DFT results

- a-SiO2 with an OH site density of 4.1 sites/nm², reaction O-H* + SiH2(NEt2)2 → O-SiH(NEt2)2* + H2 (SiH2(NEt2)2 = bis(diethylamino)silane), simulation cell cross-section 1.45 nm²: HSE06-D3(BJ)//r2SCAN+rVV10 (remark: r2SCAN+rVV10 missed its lab check on barriers; one patch of a glass that a learned potential made; the adsorbed and transition states count from slightly different forms of the surface; the slab has a lower form) activation energy from the adsorbed state 1.42 eV